Calculated properties

Crystal  Space group  Functional  Mean Li Bader volume [Å^3]  Mean Zn Bader volume [Å^3]  Mean Ga Bader volume [Å^3]  Mean Cl Bader volume [Å^3]
LiZn2GaCl6  C2/c  r2SCAN+rVV10  3.8  12.6  23.2  32.4